DFT results

TASK run on Sn₃CdS₄ (P-43m, cubic) finished: hole eff. mass (directional harmonic avg.) = 0.701 m_e, median energy of optical transitions = 5.204 eV
mBJ run on Sc₂PbZrO₆ (R3, rhombohedral) finished: hole eff. mass (directional harmonic avg.) = 4.767 m_e
DFT-PBEsol run on Cs4Mg2Cd2Sb3P (Fmm2), at 1.5 GPa (remark: doubtful: the gap is so narrow that the bands may be inverted) finished: hole eff. mass (directional harmonic avg.) = 0.379 m_e
DFT (r2SCAN) run on C₆H₁₂N₃OP (R3m, rhombohedral), under 8 GPa pressure finished: hole eff. mass (directional harmonic avg.) = 1.834 m_e
DFT-PBEsol run on B₇N₄P₃ (I-4m2, tetragonal) (remark: doubtful) finished: hole eff. mass (directional harmonic avg.) = 0.312 m_e
DFT (r2SCAN) run on CaY₂ZrO₆ (R3, rhombohedral) (remark: doubtful) finished: hole eff. mass (directional harmonic avg.) = 2.809 m_e
DFT (r2SCAN) run on Mg₂SiGeP₂As₂ (P1, triclinic), ordered P1 structure with 58% unlike-atom pairs finished: hole eff. mass (directional harmonic avg.) = 0.315 m_e, energy measured from that of the C2 ordering with an unlike-pair fraction of 67% = -0.373 meV per atom
PBEsol+SOC run on BeMg₂Se₂Te (P3m1, trigonal) finished: hole eff. mass (directional harmonic avg.) = 0.360 m_e
DFT (r2SCAN) run on In₃GaAl₂As₅P (Cm, monoclinic) finished: hole eff. mass (directional harmonic avg.) = 0.168 m_e, median energy of optical transitions = 4.279 eV
DFT (r2SCAN) run on monoclinic Cu₂SiS₃, biaxially strained by +3% in the (001) plane, cell otherwise fixed finished: hole eff. mass (directional harmonic avg.) = 0.881 m_e, strain-induced change in total energy = 19.23 meV per atom, mean in-plane stress σ∥ (positive = tensile) = 5.455 GPa
DFT-PBEsol run on Ta₂SnO₆ (C2/m, monoclinic), -2.4% biaxial strain parallel to (001) finished: hole eff. mass (directional harmonic avg.) = 1.597 m_e, strain-induced change in total energy = 12.15 meV per atom, mean in-plane stress σ∥ (positive = tensile) = -5.410 GPa
DFT (r2SCAN) run on Be4MgTe5 (I-4m2) finished: hole eff. mass (directional harmonic avg.) = 0.389 m_e, median energy of optical transitions = 5.606 eV